the gas-phase reaction SiH(CH3)3 → Si(CH3)3 + H by a collision-limit estimate on PBE0-D3(BJ) with Lindemann falloff (remark: not checked against measurements) → lg(k_upper / s⁻¹) at 300 °C, 100 Pa of N2 -17.1
AuGeNa (space group Imm2, orthorhombic), r2SCAN structure, axes a < b < c by r2SCAN + SOC + Boltzmann transport with a constant mean free path (remark: not checked against measurements) → relative resistivity change in a transverse magnetic field (orbital effect, averaged over three axes, B times mean free path of 100 T nm) 0.85 %, relative resistivity change in a transverse magnetic field (orbital effect, averaged over three axes, B times mean free path of 1000 T nm) 28 %, longitudinal Lorentz-force magnetoresistance Δρ/ρ0 (three-axis mean, B × mean free path = 100 T nm) 0.43 %, longitudinal Lorentz-force magnetoresistance Δρ/ρ0 (three-axis mean, B × mean free path = 1000 T nm) 16 %
nitrogen incorporated in place of oxygen in an amorphous In-Ga-O network (In-to-Ga ratio of 1 to 5), charge +1, as N bonded to an O, with O bonded to Ga at 1.88 Å, Ga at 2.01 Å, and N bonded to Ga at 1.85 Å, Ga at 1.87 Å by DFT (r2SCAN) (remark: a learned potential made the glass) → O–N bond length 1.497 Å, wavenumber of the highest harmonic normal mode of the defect in a frozen host 873 cm⁻¹, QTAIM charge of that O atom -0.90 e, QTAIM charge of that N atom -0.94 e
anatase TiO2 with 3 Te for Ti in 8 formula units, one quasi-random cell, stress-free, space group P1 by HSE06 on r2SCAN+rVV10 geometries (remark: not checked against measurements; the anatase cell is partly reconstructed) → calculated band gap 3.88 eV
a-SiO2 (4.1 OH/nm²), reaction O-H* + ZrCl4 → O-ZrCl3* + HCl, 1.45 nm² cell, gas at 10 Pa by transition-state theory on ωB97M-V//r2SCAN+rVV10 (remark: r2SCAN+rVV10 missed its lab check on sticking probabilities; one patch of a glass that a learned potential made; the slab has a lower form) → Arrhenius activation energy at 250 °C, relative to the adsorbed state 0.61 eV, log10 of the rate constant from the adsorbed state in s⁻¹ at 250 °C 6.7, log10 of the rate constant of the reverse reaction in s⁻¹ at 250 °C 8.7, log10 of the probability of reaction per gas-surface collision at 250 °C 0.0
isolated Cu adatom on Cu(111) with in-surface Ag at a concentration of 1/4 ML by transition-state theory on RPBE with r2SCAN+rVV10's prefactor (remark: not checked against measurements; the added element's arrangement is assumed) → single-path hopping rate in the most favorable direction at 25 °C 720000 s⁻¹, single-path hopping rate in the most favorable direction at 100 °C 1.6e+07 s⁻¹, single-path hopping rate in the most favorable direction at 250 °C 5.4e+08 s⁻¹, single-path hopping rate in the most favorable direction at 400 °C 3.8e+09 s⁻¹
gas-phase reaction Hf(NHiPr)(NMe2)3 → Hf(NH2)(NMe2)3 + propene by transition-state theory on PBE0-D3(BJ) (remark: not checked against measurements) → log10 of the first-order rate coefficient at the high-pressure limit, in s⁻¹, at 200 °C -17.8, log10 of the first-order rate coefficient at the high-pressure limit, in s⁻¹, at 300 °C -12.4, log10 of the first-order rate coefficient at the high-pressure limit, in s⁻¹, at 400 °C -8.6
(110) surface of silicon with every outermost atom terminated by a single hydrogen atom, etch step (*Si)(*SiH)2Si(OH) + H2O(g) → (*Si)(*SiH)Si(OH)2 + *SiH2 (H2O breaking the Si-Si chain bond), 1.25 nm² cell by r2SCAN+rVV10 (remark: its k-points omit Γ, so the gap may be too wide) → calculated electronic gap of the starting thin slab model, counting surface states 2.07 eV, calculated thin-slab band gap including surface states at the transition state 2.04 eV, calculated thin-slab band gap including surface states with the products adsorbed 2.05 eV
the reaction Al(CH3CH(CH2)CH3)2Cl* → Al(CH3CH(CH2)CH3)2* + Cl* on Al-terminated θ-CuAl2(001) by harmonic transition-state theory on optB88-vdW//rev-vdW-DF2 (remark: the same calculation in rev-vdW-DF2 missed its lab check on barriers) → log₁₀ of the forward rate constant kf (s⁻¹) at 200 °C 10.0, log₁₀ of the forward rate constant kf (s⁻¹) at 300 °C 10.5, log₁₀ of the forward rate constant kf (s⁻¹) at 400 °C 10.8, log10 of the reverse rate constant in s⁻¹ at 300 °C, per site at unit coverages 11.5, log₁₀ of the surface reaction probability per collision from the gas phase at 300 °C 0.0
C (space group Fd-3m), Mo on C's site, neutral, 2 unpaired electrons, 1e20 defects/cm³ by r2SCAN + T-matrix and Boltzmann transport (remark: this method missed its lab check; leaves out scattering by the defect's spin or reorientation) → relative decrease in lattice thermal conductivity κL at 300 K 80 %, thermal resistivity increment ΔW (300 K) 1.7 m K/kW
reaction Co(CH2CHCH2)(CO)3(g) + Si2H6(g) → CoSi2(s) + CH3CHCH2(g) + 3 CO(g) + 5/2 H2(g) by rev-vdW-DF2 (remark: this method missed its lab check, putting depositions too far uphill) → electronic reaction energy ΔEr 0.13 eV, Gibbs reaction energy at 200 °C, all gases at 1 bar each -2.75 eV, Gibbs reaction energy at 300 °C, all gases at 1 bar each -3.30 eV, Gibbs reaction energy at 400 °C, all gases at 1 bar each -3.85 eV
gas-phase dissociation Co(CO)2(NO)(NCMe)⁻ → Co(CO)2(NCMe)⁻ + NO, NCMe: acetonitrile by ωB97M-V//ωB97X-D3(BJ) (remark: not checked against measurements; the double hybrid and the other functionals disagree; spin-contaminated; the ion is at best metastable) → D(0 K) 1.60 eV